{"compound": "a single Sb adatom on Rh(111)", "system": "unreacted with the surface", "method": "r²SCAN+rVV10", "remark": "this method missed its lab check; the slab's magnetism may be an artefact", "binding energy relative to the free atom (positive = bound) [eV]": 4.77}
{"compound": "single Sb adatom on α-cristobalite SiO2(101) with 2.4 OSiMe3 and 2.4 OH per nm²", "system": "non-reacted adsorption configuration", "method": "r²SCAN+rVV10", "remark": "this method missed its lab check; an atom lies within the surface", "binding energy relative to the free atom (positive = bound) [eV]": 0.24}